Computed values

r²SCAN gives the hydrogen-vacancy pair (H$_{\mathrm{i}}$–V$_{\mathrm{Zr}}$) in monoclinic zirconia (space group P2$_{1}$/c, #14) (remark: the host may rearrange around v_Zr–H_i(+1); the host may rearrange around v_Zr(0); v_Zr can rearrange into a lower defect) a pair binding energy ((V$_{\mathrm{Zr}}$–H$_{\mathrm{i}}$)$^{•}$ formed from V$_{\mathrm{Zr}}^{×}$ + H$_{\mathrm{i}}^{•}$, positive = bound) of 1.06 eV.

HSE gives the vacancy-fluorine pair (VO–FO) in alpha-quartz silica (space group P3$_{2}$21, #154) (remark: the host may rearrange around F_O(0)) a pair binding energy ((F$_{\mathrm{O}}$–V$_{\mathrm{O}}$)$^{×}$ formed from F$_{\mathrm{O}}^{×}$ + V$_{\mathrm{O}}^{×}$, positive = bound) of 0.67 eV.

HSE predicts that C on O's site next to interstitial H in bixbyite In2O3 (space group Ia-3) has a pair binding energy (E$_{F}$ at the CBM, positive = bound) of 1.03 eV and a pair binding energy (neutral pair from neutral constituents, positive = bound) of 0.75 eV.

HSE predicts that the sulfur-germanium pair (SSi–GeSi) in diamond cubic silicon (space group Fd-3m, #227) has a pair binding energy (E$_{F}$ at the VBM, positive = bound) of 0.10 eV, a pair binding energy (E$_{F}$ at midgap, positive = bound) of 0.13 eV, a pair binding energy (E$_{F}$ at the CBM, positive = bound) of 0.07 eV and a pair binding energy (neutral pair from neutral constituents, positive = bound) of 0.07 eV.